{"compound": "the second transition state in the aqueous cleavage of the Si-Ge bond of SiH2(OH)-Ge(SiH3)3 (a cluster model of SiGe) by HF", "system": "3 further explicit waters, etchant at 1 mol/L, associative path; at this point: Si-Ge breaks", "method": "B3LYP-D4/C-PCM", "remark": "the vibrations don't confirm a saddle", "silicon–germanium separation along the bond to the leaving group [Å]": 3.500, "absolute value of the imaginary frequency [cm⁻¹]": 28}
{"compound": "third transition state in the aqueous cleavage of the Si-Ge bond of Si(OSiH3)3-GeH3 (a cluster model of SiGe under its native oxide) by water", "system": "3 further explicit waters, in pure water, associative path; at this point: H transfer", "method": "B3LYP-D4/C-PCM", "silicon–germanium separation along the bond to the leaving group [Å]": 4.367, "absolute value of the imaginary frequency [cm⁻¹]": 758}
{"compound": "intermediate in the aqueous oxidation of the Si-Ge bond of SiF3-GeH3 (a cluster model of SiGe) by peracetic acid", "system": "3 further explicit waters, etchant at 1 mol/L, multistep oxidation; at this point: adduct", "method": "B3LYP-D4/C-PCM", "silicon–germanium separation along the bond to the leaving group [Å]": 2.410, "internuclear separation R(Si–O) of the new bond [Å]": 1.809, "angle of the new bond relative to the bond to the leaving group [degrees]": 85}
{"compound": "intermediate in the aqueous oxidation of the Si-Ge bond of Si(GeH3)(OH)2-GeH3 (a cluster model of SiGe) by peracetic acid", "system": "3 further explicit waters, etchant at 1 mol/L, multistep oxidation; at this point: adduct", "method": "B3LYP-D4/C-PCM", "silicon–germanium separation along the bond to the leaving group [Å]": 2.413}